At the PBE0-D3(BJ) on r2SCAN+rVV10 geometries level, one Ne atom in Al2SiO5 (amorphous) (remark: not checked against measurements; a learned potential made the glass; in some cells counted from a lower form of the glass) shows a median percolation barrier for diffusion through 5 glass cells, each measured from its deepest site of 1.65 eV. According to transition-state theory on rev-vdW-DF2//r2SCAN+rVV10, the reaction O-Co(iPr-amd)* + NH3 → O-Co(NH2)* + HiPr-amd (co-reactant's ligand exchange; following O-H* + Co(iPr-amd)2 → O-Co(iPr-amd)* + HiPr-amd; the grafted Co is bonded to one O and one OH of the surface; iPr-amd = N,N'-diisopropylacetamidinato) on α-cristobalite SiO2(101) with 4.9 single silanols per nm² (1.63 nm² cell) (remark: r2SCAN+rVV10 missed its lab check on barriers; a barrierless path may exist; the products lie above the transition state; the reference surface isn't in its lowest form; the reference surface relaxed to a lower form) has a log₁₀ of the rate of crossing the barrier from the gas, per free site, in s⁻¹, at p = 1 Torr and T = 200 °C of 5.0, a log₁₀ of the rate of crossing the barrier from the gas, per free site, in s⁻¹, at p = 1 Torr and T = 300 °C of 4.5, a log₁₀ of the rate of crossing the barrier from the gas, per free site, in s⁻¹, at p = 1 Torr and T = 400 °C of 4.2, a log10 k (s⁻¹) for barrier crossing from the adsorbed state, 100 °C of 4.8, a log10 k (s⁻¹) for barrier crossing from the adsorbed state, 200 °C of 6.4 and a log10 k (s⁻¹) for barrier crossing from the adsorbed state, 300 °C of 7.5. According to r2SCAN-D4/SMD//B3LYP-D4 with no outer waters, the binding of C2H3O2⁻ to [Ru(C2H3O2)2(H2O)4]⁺ in water to form [Ru(C2H3O2)3(H2O)3] and H2O (ligand, in any protonation state: acetate) (remark: the same calculation in ωB97M-V/SMD missed its lab check; the method's mean absolute error on like measurements is 10.1 log units) has a log10 of the complex formation constant at 25 °C of 12.4. At the rev-vdW-DF2 level, the reaction MoO2(acac)2* → MoO2(acac)* + acac* on Mo(321) precovered with 7.8 O per nm² (1.67 nm² cell, acac: acetylacetonate) (remark: DFT didn't follow the whole path) shows a transition-state Mo–O bond length for the bond being broken of 2.06 Å, an imaginary frequency of the transition state (magnitude, rigid slab) of 116 cm-1, a transition-state net Bader charge of the adsorbate of -1.68 e and a zero-point vibrational energy correction to the forward reaction barrier of -0.05 eV.